Simulation summary

YHIBr (R3m, #160); r²SCAN+rVV10; exfoliation energy: 14.3 meV/Å²; exfoliation energy: 47 meV/atom; layer step in vacuum level: 0.19 eV
SrAg2IrBr8 (P2/m); r²SCAN+rVV10; exfoliation energy: 15.0 meV/Å²; exfoliation energy: 71 meV/atom; layer states at Fermi level: 0.51 per eV per atom; layer work function: 6.45 eV; layer net moment: 0.74 μB per formula unit
Nb2WS6 (C2/m); r²SCAN+rVV10; exfoliation energy: 23.4 meV/Å²; exfoliation energy: 75 meV/atom; exfoliation energy from a better stacking: 25.1 meV/Å²; layer states at Fermi level: 0.29 per eV per atom; layer band overlap: 0.18 eV
YAlC (Cmcm); r²SCAN+rVV10; exfoliation energy: 221.3 meV/Å²; exfoliation energy: 632 meV/atom; layer states at Fermi level: 0.20 per eV per atom; layer band overlap: 0.14 eV; layer work function: 4.57 eV
NbNi2Te2Se (P21/m); r²SCAN+rVV10; exfoliation energy: 22.7 meV/Å²; exfoliation energy: 72 meV/atom; exfoliation energy from a better stacking: 23.3 meV/Å²; layer states at Fermi level: 0.32 per eV per atom; layer work function: 4.83 eV
Fe2VSe4 (Cm); r²SCAN+rVV10; exfoliation energy: 18.7 meV/Å²; exfoliation energy: 61 meV/atom; layer states at Fermi level: 0.44 per eV per atom; layer step in vacuum level: 0.10 eV; layer thickness between outermost nuclei: 3.74 Å
C28H22Cd3O20P4 (P-1, #2); r²SCAN+rVV10; exfoliation energy: 44.8 meV/Å²; exfoliation energy: 25 meV/atom; exfoliation energy without relaxing the layer: 56.1 meV/Å²; layer ionisation energy: 6.34 eV
InSnO2F (P4mm); r²SCAN+rVV10; exfoliation energy: 68.8 meV/Å²; exfoliation energy: 217 meV/atom; exfoliation energy without relaxing the layer: 98.8 meV/Å²; layer step in vacuum level: 3.90 eV